Simulation summary

Formula & Symmetry & Case & Functional & Result & experiment \\
\hline
MoWNb & Cmme & external pressure of 16 GPa & GGA-PBEsol & volume 15.2 Å³/atom & - \\
GaAsO3 & R3m & - & r2SCAN+D3(BJ) & formation energy -1.62 eV/atom & - \\
C10H4P2S2 & P2_1/c & - & r2SCAN+D3(BJ) & hole mass (harmonic mean over directions) 1.449 m_e & - \\
ordered Mg0.4Cd0.6Se0.2Te0.8 & Cm & - & GGA-PBEsol & hole mass (harmonic mean over directions) 0.261 m_e & - \\
CuNaBrI & P3m1 & - & RPA@r2SCAN & formation energy -1.09 eV/atom & - \\
Ni2PtPd5Co4 & P1 & ordering with P1 symmetry, 35% of pairs unlike & r2SCAN meta-GGA & volume 13.2 Å³/atom & - \\
PbCu2Hf2SiAs2 & P-4m2 & - & r2SCAN meta-GGA & formation energy -0.34 eV/atom & - \\
zinc blende CdS & F-43m & - & GGA-PBEsol & mean electron effective mass 0.11 m_e & CdS (P63mc): electron mass 0.2 m_e (300 K) \\
SiO2 & Ia-3d & (111)-plane biaxial strain: +0.75% & GGA-PBEsol & static dielectric constant 3.6 & unstrained SiO2 (amorphous): static permittivity 3.9 (298 K) \\
Zn4CuIr3La2 & P-4m2 & - & PET-OMat-S (machine-learned potential) & bulk modulus 107 GPa & - \\
ordered Mo0.5W0.5Si2 & P4/nmm & +2% equibiaxial strain in (001), other strain components zero & r2SCAN+rVV10 & density of states within about 0.4 eV of the Fermi level 0.097 states/eV per atom & - \\
CrLiCs2Br6 & P-3m1 & uud state & LDA+U & largest spin moment on one atom 2.983 μB; energy relative to the parallel start 0.138 meV per Cr atom & - \\